DFT results

crystal & symmetry & case & theory & result \\
\hline
Al3FeSi2 & Pbcn & - & DFT (r2SCAN) & ΔSC 0.32 meV; relative width of the superconducting gap distribution 40 %; superconducting London penetration depth 89 nm; coherence length ξ 160 nm; γ (with electron-phonon mass enhancement) 6.4 mJ/(K² mol of formula units); N_↑(EF) + N_↓(EF) 0.30 per eV per atom \\
itsiite (CaBa2Si4B2O14) & - & - & DFT (r2SCAN) & maximum squared thickness-shear coupling factor 1.3 %; maximum effective transverse piezoelectric coefficient e31,f 0.25 C/m2; (e31,f²/ε)_max 1.0 GPa \\
BiLa3S6 & R-3 & temperature: 600 K & r2SCAN+rVV10 & frequency below which phonons contribute 50% of κL in 100 nm grains 34 1/cm; frequency below which phonons contribute 90% of κL in 100 nm grains 102 1/cm \\
Hf3CeO8 & P-1 & - & DFT (r2SCAN) & lattice vibrational free energy at 50 K 64 meV/atom; lattice vibrational free energy at 100 K 62 meV/atom; lattice vibrational free energy at 200 K 52 meV/atom; lattice vibrational free energy at 298 K 35 meV/atom; lattice vibrational free energy at 600 K -55 meV/atom; lattice vibrational free energy at 1000 K -230 meV/atom \\
TaScPtO6 & P42nm & temperature: 600 K & DFT (r2SCAN) & upper cut-off frequency enclosing 50% of the integrated spectral thermal conductivity κ(ω) 68 1/cm; upper cut-off frequency enclosing 90% of the integrated spectral thermal conductivity κ(ω) 171 1/cm \\
Sc2S3 & Fddd & electrons & r2SCAN + spin-orbit coupling & thermoelectric power at 600 K and a carrier density of 1e+18 cm⁻³ -618 uV/K; thermoelectric power at 600 K and a carrier density of 1e+19 cm⁻³ -420 uV/K; thermoelectric power at 600 K and a carrier density of 1e+20 cm⁻³ -229 uV/K; thermoelectric power at 600 K and a carrier density of 1e+21 cm⁻³ -71 uV/K \\
Cd3TeS2 & Fdd2 & - & r2SCAN+rVV10 & per-axis rms displacement of Cd atoms from equilibrium at 298 K 0.145 Å; per-axis rms displacement of Te atoms from equilibrium at 298 K 0.132 Å; per-axis rms displacement of S atoms from equilibrium at 298 K 0.125 Å \\
ZrCrAgS4 & Imma & - & r2SCAN and PBEsol+U & wavenumber ν̃ of the most intense IR line 160 1/cm; integrated intensity of the strongest infrared absorption band 744 km/mol; total infrared intensity 3735 km/mol; wavenumber of the highest-lying longitudinal polar phonon 369 1/cm \\